First-principles data

PBEsol + Boltzmann transport with a constant mean free path gives Rh₅Ge₃ (space group Pbam) (r2SCAN-relaxed structure, c < a < b) (remark: not checked against measurements) a transverse orbital magnetoresistance Δρ/ρ at Bλ = 100 T nm (averaged over three axes) of 2.7 %, a transverse orbital magnetoresistance Δρ/ρ at Bλ = 1000 T nm (averaged over three axes) of 59 %, an orbital contribution to the longitudinal magnetoresistance at Bλ = 100 T nm, averaged over x, y and z of 1.1 % and an orbital contribution to the longitudinal magnetoresistance at Bλ = 1000 T nm, averaged over x, y and z of 22 %.
LAK + Boltzmann transport with a constant mean free path gives Ta₃Be₂ (space group P4/mbm) (r2SCAN-relaxed structure) (remark: not checked against measurements) a transverse orbital magnetoresistance Δρ/ρ at Bλ = 100 T nm (averaged over three axes) of 0.79 %, a transverse orbital magnetoresistance Δρ/ρ at Bλ = 1000 T nm (averaged over three axes) of 26 %, an orbital contribution to the longitudinal magnetoresistance at Bλ = 100 T nm, averaged over x, y and z of 0.28 % and an orbital contribution to the longitudinal magnetoresistance at Bλ = 1000 T nm, averaged over x, y and z of 7.3 %.
r2SCAN + SOC + Boltzmann transport with a constant mean free path predicts that Zr₅Ge₃ (space group P6₃/mcm) (r2SCAN-relaxed structure) (remark: not checked against measurements) has a transverse orbital magnetoresistance Δρ/ρ at Bλ = 100 T nm (averaged over three axes) of 1.9 %, a transverse orbital magnetoresistance Δρ/ρ at Bλ = 1000 T nm (averaged over three axes) of 44 %, an orbital contribution to the longitudinal magnetoresistance at Bλ = 100 T nm, averaged over x, y and z of 0.66 % and an orbital contribution to the longitudinal magnetoresistance at Bλ = 1000 T nm, averaged over x, y and z of 12 %.
r2SCAN + SOC + Boltzmann transport with a constant mean free path gives BaRh₂Si₂ (space group P2₁/c) (crystal structure from r²SCAN, cell edges b, c, a in order of increasing length) (remark: not checked against measurements) a transverse orbital magnetoresistance Δρ/ρ at Bλ = 100 T nm (averaged over three axes) of 2.4 %, a transverse orbital magnetoresistance Δρ/ρ at Bλ = 1000 T nm (averaged over three axes) of 70 %, an orbital contribution to the longitudinal magnetoresistance at Bλ = 100 T nm, averaged over x, y and z of 0.90 % and an orbital contribution to the longitudinal magnetoresistance at Bλ = 1000 T nm, averaged over x, y and z of 18 %.
r2SCAN + SOC + Boltzmann transport with a constant mean free path gives YCu₂Si₂ (space group I4/mmm) (r2SCAN-relaxed structure) (remark: not checked against measurements) a transverse orbital magnetoresistance Δρ/ρ at Bλ = 100 T nm (averaged over three axes) of 0.73 %, a transverse orbital magnetoresistance Δρ/ρ at Bλ = 1000 T nm (averaged over three axes) of 23 %, an orbital contribution to the longitudinal magnetoresistance at Bλ = 100 T nm, averaged over x, y and z of 0.58 % and an orbital contribution to the longitudinal magnetoresistance at Bλ = 1000 T nm, averaged over x, y and z of 20 %.
r2SCAN + Boltzmann transport with a constant mean free path predicts that C54 TiSi2 (space group Fddd) (r2SCAN structure, axes a < b < c) (remark: not checked against measurements) has a transverse orbital magnetoresistance Δρ/ρ at Bλ = 100 T nm (averaged over three axes) of 0.57 %, a transverse orbital magnetoresistance Δρ/ρ at Bλ = 1000 T nm (averaged over three axes) of 24 %, an orbital contribution to the longitudinal magnetoresistance at Bλ = 100 T nm, averaged over x, y and z of 0.27 % and an orbital contribution to the longitudinal magnetoresistance at Bλ = 1000 T nm, averaged over x, y and z of 10 %.
LAK + Boltzmann transport with a constant mean free path gives Lu₃Ru (space group Pnma) (r2SCAN-relaxed structure, c < a < b) (remark: not checked against measurements) a transverse orbital magnetoresistance Δρ/ρ at Bλ = 100 T nm (averaged over three axes) of 4.7 %, a transverse orbital magnetoresistance Δρ/ρ at Bλ = 1000 T nm (averaged over three axes) of 110 %, an orbital contribution to the longitudinal magnetoresistance at Bλ = 100 T nm, averaged over x, y and z of 2.5 % and an orbital contribution to the longitudinal magnetoresistance at Bλ = 1000 T nm, averaged over x, y and z of 46 %.
LAK + Boltzmann transport with a constant mean free path gives Nb₅Ga₄ (space group P6₃/mcm) (r2SCAN-relaxed structure) (remark: not checked against measurements) a transverse orbital magnetoresistance Δρ/ρ at Bλ = 100 T nm (averaged over three axes) of 4.5 %, a transverse orbital magnetoresistance Δρ/ρ at Bλ = 1000 T nm (averaged over three axes) of 75 %, an orbital contribution to the longitudinal magnetoresistance at Bλ = 100 T nm, averaged over x, y and z of 2.3 % and an orbital contribution to the longitudinal magnetoresistance at Bλ = 1000 T nm, averaged over x, y and z of 26 %.
HSE06 + Boltzmann transport with a constant mean free path predicts that Sr₂Rh₅B₄ (space group Fmmm) (structure optimized with r2SCAN, axes chosen so that c > b > a) (remark: not checked against measurements) has a transverse orbital magnetoresistance Δρ/ρ at Bλ = 100 T nm (averaged over three axes) of 1.2 %, a transverse orbital magnetoresistance Δρ/ρ at Bλ = 1000 T nm (averaged over three axes) of 37 %, an orbital contribution to the longitudinal magnetoresistance at Bλ = 100 T nm, averaged over x, y and z of 0.63 % and an orbital contribution to the longitudinal magnetoresistance at Bλ = 1000 T nm, averaged over x, y and z of 19 %.
r2SCAN + Boltzmann transport with a constant mean free path gives rock salt ScBi (r2SCAN-relaxed structure) (remark: not checked against measurements; without dispersion, so weakly bound layers or chains may lie too far apart) a transverse orbital magnetoresistance Δρ/ρ at Bλ = 100 T nm (averaged over three axes) of 1.3 %, a transverse orbital magnetoresistance Δρ/ρ at Bλ = 1000 T nm (averaged over three axes) of 75 %, an orbital contribution to the longitudinal magnetoresistance at Bλ = 100 T nm, averaged over x, y and z of 0.096 % and an orbital contribution to the longitudinal magnetoresistance at Bλ = 1000 T nm, averaged over x, y and z of 1.7 %.
PBEsol + Boltzmann transport with a constant mean free path gives LuAl (space group Pbcm) (r2SCAN-relaxed structure, c < a < b) (remark: not checked against measurements) a transverse orbital magnetoresistance Δρ/ρ at Bλ = 100 T nm (averaged over three axes) of 4.8 %, a transverse orbital magnetoresistance Δρ/ρ at Bλ = 1000 T nm (averaged over three axes) of 96 %, an orbital contribution to the longitudinal magnetoresistance at Bλ = 100 T nm, averaged over x, y and z of 2.1 % and an orbital contribution to the longitudinal magnetoresistance at Bλ = 1000 T nm, averaged over x, y and z of 24 %.
PBEsol + Boltzmann transport with a constant mean free path gives Li₁₃Sn₅ (space group P-3m1) (r2SCAN-relaxed structure) (remark: not checked against measurements) a transverse orbital magnetoresistance Δρ/ρ at Bλ = 100 T nm (averaged over three axes) of 1.8 %, a transverse orbital magnetoresistance Δρ/ρ at Bλ = 1000 T nm (averaged over three axes) of 59 %, an orbital contribution to the longitudinal magnetoresistance at Bλ = 100 T nm, averaged over x, y and z of 1.2 % and an orbital contribution to the longitudinal magnetoresistance at Bλ = 1000 T nm, averaged over x, y and z of 25 %.
r2SCAN + Boltzmann transport with a constant mean free path gives LaGaBi2 (space group P6/mmm) (r2SCAN structure) (remark: not checked against measurements; without dispersion, so weakly bound layers or chains may lie too far apart) a transverse orbital magnetoresistance Δρ/ρ at Bλ = 100 T nm (averaged over three axes) of 11 %, a transverse orbital magnetoresistance Δρ/ρ at Bλ = 1000 T nm (averaged over three axes) of 190 %, an orbital contribution to the longitudinal magnetoresistance at Bλ = 100 T nm, averaged over x, y and z of 6.0 % and an orbital contribution to the longitudinal magnetoresistance at Bλ = 1000 T nm, averaged over x, y and z of 65 %.
r2SCAN + Boltzmann transport with a constant mean free path predicts that RhSi (space group P2₁/c) (structure optimized with r2SCAN, axes chosen so that c > b > a) (remark: not checked against measurements) has a transverse orbital magnetoresistance Δρ/ρ at Bλ = 100 T nm (averaged over three axes) of 0.99 %, a transverse orbital magnetoresistance Δρ/ρ at Bλ = 1000 T nm (averaged over three axes) of 68 %, an orbital contribution to the longitudinal magnetoresistance at Bλ = 100 T nm, averaged over x, y and z of 0.11 % and an orbital contribution to the longitudinal magnetoresistance at Bλ = 1000 T nm, averaged over x, y and z of 2.6 %.
HSE06 + Boltzmann transport with a constant mean free path gives HfPtAl (space group P-62c) (r2SCAN structure) (remark: not checked against measurements) a transverse orbital magnetoresistance Δρ/ρ at Bλ = 100 T nm (averaged over three axes) of 1.9 %, a transverse orbital magnetoresistance Δρ/ρ at Bλ = 1000 T nm (averaged over three axes) of 65 %, an orbital contribution to the longitudinal magnetoresistance at Bλ = 100 T nm, averaged over x, y and z of 0.61 % and an orbital contribution to the longitudinal magnetoresistance at Bλ = 1000 T nm, averaged over x, y and z of 12 %.
r2SCAN + Boltzmann transport with a constant mean free path predicts that Ti₂GeC MAX phase (space group P6₃/mmc) (r2SCAN-relaxed structure) (remark: not checked against measurements) has a transverse orbital magnetoresistance Δρ/ρ at Bλ = 100 T nm (averaged over three axes) of 0.81 %, a transverse orbital magnetoresistance Δρ/ρ at Bλ = 1000 T nm (averaged over three axes) of 22 %, an orbital contribution to the longitudinal magnetoresistance at Bλ = 100 T nm, averaged over x, y and z of 0.25 % and an orbital contribution to the longitudinal magnetoresistance at Bλ = 1000 T nm, averaged over x, y and z of 6.2 %.
PBEsol + Boltzmann transport with a constant mean free path predicts that LiHg₃ (space group P6₃/mmc) (r2SCAN-relaxed structure) (remark: not checked against measurements) has a transverse orbital magnetoresistance Δρ/ρ at Bλ = 100 T nm (averaged over three axes) of 2.7 %, a transverse orbital magnetoresistance Δρ/ρ at Bλ = 1000 T nm (averaged over three axes) of 57 %, an orbital contribution to the longitudinal magnetoresistance at Bλ = 100 T nm, averaged over x, y and z of 1.1 % and an orbital contribution to the longitudinal magnetoresistance at Bλ = 1000 T nm, averaged over x, y and z of 19 %.
LAK + Boltzmann transport with a constant mean free path gives MoCoB (space group Pnma) (crystal structure from r2SCAN, cell edges b, a, c in order of increasing length) (remark: not checked against measurements) a transverse orbital magnetoresistance Δρ/ρ at Bλ = 100 T nm (averaged over three axes) of 2.0 %, a transverse orbital magnetoresistance Δρ/ρ at Bλ = 1000 T nm (averaged over three axes) of 56 %, an orbital contribution to the longitudinal magnetoresistance at Bλ = 100 T nm, averaged over x, y and z of 0.69 % and an orbital contribution to the longitudinal magnetoresistance at Bλ = 1000 T nm, averaged over x, y and z of 14 %.
HSE06 + Boltzmann transport with a constant mean free path predicts that Zr₂Au₂In (space group P4/mbm) (r2SCAN-relaxed structure) (remark: not checked against measurements) has a transverse orbital magnetoresistance Δρ/ρ at Bλ = 100 T nm (averaged over three axes) of 1.6 %, a transverse orbital magnetoresistance Δρ/ρ at Bλ = 1000 T nm (averaged over three axes) of 41 %, an orbital contribution to the longitudinal magnetoresistance at Bλ = 100 T nm, averaged over x, y and z of 0.85 % and an orbital contribution to the longitudinal magnetoresistance at Bλ = 1000 T nm, averaged over x, y and z of 15 %.
HSE06 + Boltzmann transport with a constant mean free path predicts that β-Sr₂GeN₂ (structure optimized with r2SCAN, axes chosen so that c > b > a) (remark: not checked against measurements; its Fermi surface is small, so slight doping could change this greatly; this method found a gap on its coarse mesh, which may be false) has a transverse orbital magnetoresistance Δρ/ρ at Bλ = 100 T nm (averaged over three axes) of 9.6 %, a transverse orbital magnetoresistance Δρ/ρ at Bλ = 1000 T nm (averaged over three axes) of 240 %, an orbital contribution to the longitudinal magnetoresistance at Bλ = 100 T nm, averaged over x, y and z of 5.1 % and an orbital contribution to the longitudinal magnetoresistance at Bλ = 1000 T nm, averaged over x, y and z of 20 %.
r2SCAN + Boltzmann transport with a constant mean free path predicts that tetragonal Mo5Si3 (space group I4/mcm) (r2SCAN structure) (remark: not checked against measurements) has a transverse orbital magnetoresistance Δρ/ρ at Bλ = 100 T nm (averaged over three axes) of 2.3 %, a transverse orbital magnetoresistance Δρ/ρ at Bλ = 1000 T nm (averaged over three axes) of 56 %, an orbital contribution to the longitudinal magnetoresistance at Bλ = 100 T nm, averaged over x, y and z of 1.1 % and an orbital contribution to the longitudinal magnetoresistance at Bλ = 1000 T nm, averaged over x, y and z of 16 %.
r2SCAN + Boltzmann transport with a constant mean free path gives La₂C₂Cl (space group C2/c) (crystal structure from r²SCAN, cell edges b, c, a in order of increasing length) (remark: not checked against measurements) a transverse orbital magnetoresistance Δρ/ρ at Bλ = 100 T nm (averaged over three axes) of 1.5 %, a transverse orbital magnetoresistance Δρ/ρ at Bλ = 1000 T nm (averaged over three axes) of 40 %, an orbital contribution to the longitudinal magnetoresistance at Bλ = 100 T nm, averaged over x, y and z of 1.6 % and an orbital contribution to the longitudinal magnetoresistance at Bλ = 1000 T nm, averaged over x, y and z of 35 %.
HSE06 + Boltzmann transport with a constant mean free path gives Os4Al13 (space group C2/m) (r2SCAN structure, axes b < c < a) (remark: not checked against measurements) a transverse orbital magnetoresistance Δρ/ρ at Bλ = 100 T nm (averaged over three axes) of 1.9 %, a transverse orbital magnetoresistance Δρ/ρ at Bλ = 1000 T nm (averaged over three axes) of 53 %, an orbital contribution to the longitudinal magnetoresistance at Bλ = 100 T nm, averaged over x, y and z of 0.93 % and an orbital contribution to the longitudinal magnetoresistance at Bλ = 1000 T nm, averaged over x, y and z of 21 %.
PBEsol + Boltzmann transport with a constant mean free path predicts that CoPdP (space group P4/nmm) (r2SCAN-relaxed structure) (remark: not checked against measurements) has a transverse orbital magnetoresistance Δρ/ρ at Bλ = 100 T nm (averaged over three axes) of 2.5 %, a transverse orbital magnetoresistance Δρ/ρ at Bλ = 1000 T nm (averaged over three axes) of 75 %, an orbital contribution to the longitudinal magnetoresistance at Bλ = 100 T nm, averaged over x, y and z of 2.0 % and an orbital contribution to the longitudinal magnetoresistance at Bλ = 1000 T nm, averaged over x, y and z of 48 %.